- monoclinic Ca3Pd7Ge4 (C2/m): r²SCAN small-sphere absorption in water over the 400–700 nm range 22 μm²/μm³, small-sphere absorption in water over the 700–1350 nm range 5.6 μm²/μm³
- monoclinic InZr2S4 (P2/m): r2SCAN+rVV10 small-sphere absorption in water over the 400–700 nm range 11 μm²/μm³, small-sphere absorption in water over the 700–1350 nm range 8.4 μm²/μm³
- Mg2Ir5SiB2 (P4/mbm): r²SCAN small-sphere absorption in water over the 400–700 nm range 12 μm²/μm³, small-sphere absorption in water over the 700–1350 nm range 8.2 μm²/μm³
- orthorhombic CaLaSi3 (Cmcm): r²SCAN small-sphere absorption in water over the 400–700 nm range 16 μm²/μm³, small-sphere absorption in water over the 700–1350 nm range 7.0 μm²/μm³